PET-OMAD-S (machine-learned potential) run on Nb5CN4 [I4/m], neutral Nb vacancy (next to 2 C and 4 N), 30-atom cell, from the pure elements finished: E_f = 1.35 eV
LDA run on Sc2S2Se [I-4m2], (100) surface, 7.6 Å film finished: VBM depth below vacuum = 5.84 eV
r2SCAN run on In4GaSb5 [R3m], (11-20) surface, 4.6 Å film (remark: doubtful: it includes the strain energy of another functional's geometry) finished: specific surface energy = 0.37 J/m2
PET-MAD-S 1.6 (machine-learned potential) run on orthorhombic PtIrGeSi (100) surface [Pmn21], 3.6 Å film finished: specific surface energy = 1.17 J/m2
PBE+D3(BJ) run on monoclinic SnPb3O4 [Pm], sheet, 2 layers finished: energy of cleavage = 0.48 J/m2
r2SCAN+rVV10 run on trigonal VWS3Se [P3m1] finished: mean density of states in a window of roughly ±0.4 eV centred on EF = 0.131 states/eV per atom, DOS spin polarization near EF = -30.61 %, largest single-site spin moment (m_max) = 0.854 μ_B
LDA run on GeTiO3, Sb substituting for Ge in a sheet, 25% Sb finished: total spin magnetic moment of the cell = 1 μ_B, largest single-site spin moment (m_max) = 0.335 μ_B
LDA run on orthorhombic Al2BN3 (100) surface [Cmc21], 8.9 Å film finished: electron affinity χ = 2.47 eV